{"formula": "intermetallic PtAu3", "sg": "R-3m", "xc": "r2SCAN", "bulk modulus [GPa]": 181}
{"formula": "BaSr2CoF8", "sg": "P2/m", "xc": "r²SCAN+U", "bulk modulus [GPa]": 72}
{"formula": "intermetallic CaLa2Pt2", "sg": "P4/mbm", "xc": "r2SCAN", "bulk modulus [GPa]": 69}
{"formula": "IrSF", "sg": "P3m1", "xc": "r²SCAN+rVV10", "bulk modulus [GPa]": 64}
{"formula": "FeVSe4 (iron vanadium selenide)", "sg": "Cm", "xc": "r²SCAN+rVV10", "bulk modulus [GPa]": 37}
{"formula": "NiAgZn2", "sg": "P4/mmm", "xc": "r2SCAN", "bulk modulus [GPa]": 128}
{"formula": "Ca4As3", "sg": "I-43d", "xc": "r²SCAN+rVV10", "bulk modulus [GPa]": 50}
{"formula": "Sc4PS3", "sg": "Pm-3m", "xc": "r2SCAN", "bulk modulus [GPa]": 107}
{"formula": "intermetallic Sc2TiNi3", "sg": "Immm", "xc": "r2SCAN", "bulk modulus [GPa]": 123}
{"formula": "intermetallic Ca3Ag4Zn2", "sg": "C2/m", "xc": "r2SCAN", "bulk modulus [GPa]": 51}
{"formula": "Tl4SnTe3 (thallium tin telluride)", "sg": "I4/mcm", "xc": "r²SCAN+rVV10", "bulk modulus [GPa]": 34}
{"formula": "K2Mo2O5(C2O4)2·2H2O", "sg": "P2_1/c", "xc": "r²SCAN+U+rVV10", "bulk modulus [GPa]": 26}